Simulation summary

gas-phase ion-pair formation e⁻ + WCl5(SMe) → WCl5⁻ + SMe⁺ (rearranged) + e⁻; r2SCAN-D4//ωB97X-D3(BJ) (remark: not checked against measurements); thermodynamic threshold energy at 0 K 6.49 eV
hydroxylated (0001) surface of α-Al2O3 with a bridging OH density of 15.3 nm⁻², surface O atom (bonded to Al, and to W of the adsorbate; 0.7 Å above the adsorbate-free surface's top heavy atom) beside the adsorbed product of the step O-H* + WCl5 → O-WCl4* + HCl, areal coverage of 0.73 per square nanometer; r2SCAN ΔSCF on r2SCAN+rVV10 geometries (remark: its lab check passed, but had no case like this; the product may have lower forms); O 1s binding energy (referenced to the vacuum level of the adsorbate-free surface, calibrated to one measured line) 536.28 eV; oxygen 1s core-electron binding energy shift (ΔCEBE) from the same level in the substrate 2.04 eV; ΔBE_initial(O 1s) vs. substrate peak 2.90 eV; final-state relaxation term in BE(O 1s) − BE(substrate O 1s) -0.86 eV
amorphous oxide with a metal composition of In:Ga:Zn = 1:4:1, Ga atom (bonded to 5 O at 1.81 to 2.04 Å), quenched, defect-free, sample ID 8; r2SCAN with semicore states (remark: such values missed their lab check; a learned potential made the glass); C_Q(⁷¹Ga) 24.1 MHz
Nb3B4 (space group Immm); r2SCAN with spin–orbit coupling (remark: not checked against measurements); a-axis ρ₀λ figure of merit in the constant-mean-free-path approximation 8.79 ×10⁻¹⁶ Ω m²; (ρ₀λ)_b, constant mean free path 11.0 ×10⁻¹⁶ Ω m²; resistivity–mean free path product for transport along c, constant-λ approximation 12.6 ×10⁻¹⁶ Ω m²; (ρ₀λ)_avg, average over transport directions, constant mean free path 10.6 ×10⁻¹⁶ Ω m²